With PET-OMat, anharmonic (SCPH), at 300 K (on a structure that the potential relaxed and DFT didn't), we obtain for Cl2 In1 Tl1 (space group Fm-3m, no. 225) (temperature: 300) a V(300 K) from SCPH with an ML potential of 31.31 Å³ per atom.

With r²SCAN+rVV10, from the optical spectrum, we obtain for Ag1 Ge2 Sb1 Te4 (space group P4/mmm, no. 123) a plasma frequency of the conduction electrons of 2.36 eV.

Calculations on Cu2 Sb1 Se4 (space group I-42m, no. 121) with DFT-PBEsol yield a total magnetic moment per atom of 0.00 Bohr magnetons per atom.

With DFT-r2SCAN, we obtain for 2H-CuInO2 (space group P63/mmc) a formation energy from the elements of -1.32 eV/atom.

Calculations on Cs2 Hg1 I4 (space group P21/m, no. 11) with DFT-HSE06 yield a theoretical band gap of 2.83 eV.

With DFT-r2SCAN, we obtain for Al1 Cu42 Ni8 Pa14 (space group P-6, no. 174) (wavelength: 633, thickness: 10) a smallest principal value of ħω_p of 0.90 eV, a median-to-maximum ratio of the plasma frequencies along the three principal axes of 0.86, a R(633 nm) of 51 %, a plasmonic figure of merit −ε′/ε″ at 633 nm of 0.00, a perceptual lightness L* of 76 and a color coordinate a* of 0.00.

Calculations on Tl4HfSe4 (space group C2/m) (temperature: 300) with Boltzmann equation in PET-MAD, on a structure that the potential relaxed and DFT didn't yield an average lattice thermal conductivity at 300 K from the Boltzmann transport equation with a machine-learned potential of 0.69 W/mK, a lattice thermal conductivity along the most conductive direction at 300 K from the Boltzmann transport equation with a machine-learned potential of 1.11 W/mK, a LTC in the most thermally resistive direction at 300 K from the phonon Boltzmann equation with MLIP force constants of 0.43 W/mK, a ratio of maximum to minimum directional lattice thermal conductivity at 300 K from the Boltzmann transport equation with a machine learning interatomic potential of 2.60, an isotopically pure mean κL at 300 K (MLIP, BTE) of 0.69 W/mK and a phonon ⟨Γ/ω⟩ at 300 K (MLIP, BTE) of 4.1 %.

Calculations on Ga1 Pt1 Y1 (space group Pnma, no. 62) with DFT-r2SCAN yield a volume per atom of 19.4 Å³ per atom.